{"compound": "amorphous indium-gallium oxide (1:1 In:Ga)", "system": "In atom (bonded to 5 O; 2.80 Å from the defect) at interstitial H (charge +1; as a hydroxyl; nearest metals Ga at 2.4 Å, Ga at 2.7 Å, In at 2.8 Å, In at 2.8 Å and In at 2.8 Å)", "method": "DFT-r2SCAN", "remark": "not checked against measurements; a learned potential made the glass; without the cell's charged background, about 0.2 eV higher per unit of positive charge; with the core hole its sign may differ", "ΔEB(In 1s, initial state) with respect to the pristine-film In average [eV]": 0.07, "In 1s binding energy shift in the initial-state approximation, relative to the same atom without the defect [eV]": 0.20}
{"compound": "amorphous In-Ga-Zn oxide (In:Ga:Zn = 3:2:1)", "system": "In atom (bonded to 6 O; 3.54 Å from the defect) at interstitial H (charge -1; as a hydroxyl; nearest metals Ga at 2.3 Å, Ga at 2.5 Å, In at 2.6 Å, In at 3.1 Å and In at 3.2 Å)", "method": "DFT-r2SCAN", "remark": "not checked against measurements; a learned potential made the glass; metals trap two of the electrons, and in HSE06 such forms are almost never as stable as charge +1; includes a lasting rearrangement of the glass; without the cell's charged background, about 0.2 eV higher per unit of positive charge; with the core hole its sign may differ", "ΔEB(In 1s, initial state) with respect to the pristine-film In average [eV]": 0.13, "In 1s binding energy shift in the initial-state approximation, relative to the same atom without the defect [eV]": -0.05}
{"compound": "amorphous indium-zinc oxide (1:2 In:Zn)", "system": "In atom (bonded to 5 O; to 6 O without the defect; 2.50 Å from the defect) at an O vacancy (charge 0; the missing O was bonded to 2 In and 2 Zn; nearest metals In at 1.5 Å, Zn at 1.9 Å, Zn at 2.4 Å, In at 2.5 Å and Zn at 2.9 Å)", "method": "DFT-r2SCAN", "remark": "not checked against measurements; a learned potential made the glass; includes a lasting rearrangement of the glass; with the core hole its sign may differ", "ΔEB(In 1s, initial state) with respect to the pristine-film In average [eV]": 0.36, "In 1s binding energy shift in the initial-state approximation, relative to the same atom without the defect [eV]": 0.38}
{"compound": "amorphous indium-zinc oxide (5:1 In:Zn)", "system": "In atom (bonded to 5 O; 3.97 Å from the defect) (the higher in shift of 2 such) at an O vacancy holding one H (charge +1; as H on metal; the missing O was bonded to 3 In and 1 Zn; nearest metals In at 1.8 Å, In at 2.0 Å, Zn at 2.2 Å, In at 2.4 Å and In at 3.4 Å)", "method": "DFT-r2SCAN", "remark": "not checked against measurements; a learned potential made the glass; includes a lasting rearrangement of the glass; without the cell's charged background, about 0.2 eV higher per unit of positive charge; with the core hole its sign may differ", "ΔEB(In 1s, initial state) with respect to the pristine-film In average [eV]": 0.12, "In 1s binding energy shift in the initial-state approximation, relative to the same atom without the defect [eV]": 0.10}
{"compound": "amorphous form of InGaZnO4", "system": "In atom (bonded to 6 O; 3.78 Å from the defect) at an O vacancy holding one H (charge -1; as H on metal; the missing O was bonded to 2 Ga and 1 Zn; nearest metals Ga at 1.5 Å, Ga at 1.5 Å, Zn at 2.0 Å, Zn at 3.8 Å and In at 3.8 Å)", "method": "DFT-r2SCAN", "remark": "not checked against measurements; a learned potential made the glass; metals trap two of the electrons, and in HSE06 such forms are almost never as stable as charge +1; without the cell's charged background, about 0.2 eV higher per unit of positive charge; with the core hole its sign may differ", "ΔEB(In 1s, initial state) with respect to the pristine-film In average [eV]": -0.18, "In 1s binding energy shift in the initial-state approximation, relative to the same atom without the defect [eV]": -0.01}
{"compound": "amorphous 10:1:1 indium-gallium-zinc oxide", "system": "In atom (bonded to 5 O; to 6 O without the defect; 2.32 Å from the defect) at an O vacancy with one H 2.6 Å away (charge -1; as H on metal; the missing O was bonded to 3 In; the metals nearest to the vacant site are In at 1.9 Å, In at 2.2 Å, In at 2.3 Å, In at 2.9 Å and Zn at 3.2 Å)", "method": "DFT-r2SCAN", "remark": "not checked against measurements; a learned potential made the glass; it may ionize in a larger cell; metals trap two of the electrons, and in HSE06 such forms are almost never as stable as charge +1; without the cell's charged background, about 0.2 eV higher per unit of positive charge; with the core hole its sign may differ", "ΔEB(In 1s, initial state) with respect to the pristine-film In average [eV]": 0.23, "In 1s binding energy shift in the initial-state approximation, relative to the same atom without the defect [eV]": 0.41}
{"compound": "amorphous indium-gallium oxide (1:2 In:Ga)", "system": "In atom (neighbours O at 2.08, 2.19, 2.19, 2.21, 2.27 and 2.47 Å; nearest metal Ga at 3.12 Å; 3.1 Å from the defect) at interstitial H (charge +1; as a hydroxyl; nearest metals Ga at 2.4 Å, In at 2.6 Å, In at 2.7 Å, In at 2.9 Å and Ga at 3.1 Å)", "method": "DFT-r2SCAN", "remark": "not checked against measurements; a learned potential made the glass; without the cell's charged background, about 0.2 eV higher per unit of positive charge; with the core hole its sign may differ", "ΔEB(In 1s, initial state) with respect to the pristine-film In average [eV]": 0.32, "In 1s binding energy shift in the initial-state approximation, relative to the same atom without the defect [eV]": 0.25}
{"compound": "amorphous indium-zinc oxide (2:1 In:Zn)", "system": "In atom (bonded to 5 O; 3.63 Å from the defect) at an O vacancy (charge +2; the missing O was bonded to 4 In and 1 Zn; nearest metals In at 2.3 Å, In at 2.3 Å, Zn at 2.4 Å, In at 2.4 Å and In at 2.5 Å)", "method": "DFT-r2SCAN", "remark": "not checked against measurements; a learned potential made the glass; without the cell's charged background, about 0.2 eV higher per unit of positive charge; with the core hole its sign may differ", "ΔEB(In 1s, initial state) with respect to the pristine-film In average [eV]": -0.04, "In 1s binding energy shift in the initial-state approximation, relative to the same atom without the defect [eV]": 0.03}